Calculations on an O dangling bond (backed by one Si) with added F near the interface of SiO2 on Si(001) (model 2) (3.8 Å into the a-SiO2 from interface 2) with HSE06 (remark: one site in one model; its depth differs with its charge; the site was built around H, so may be tight; a lower structure may be missing; the passivant doesn't stay bonded at the defect; the defect moves or rebonds away from this site; not checked against measurements) yield a binding energy of F relative to an interstitial F 5.4 Å into the amorphous SiO2, E_F at the valence-band maximum of Si (positive = bound) of 0.23 eV, a F dissociation energy to an interstitial site 5.4 Å into a-SiO2, E_F at the silicon midgap (positive if bound) of -0.33 eV and a F binding energy, E_F at the bottom of the Si conduction band, reference interstitial F 5.4 Å into amorphous SiO2, positive when bound of -0.90 eV.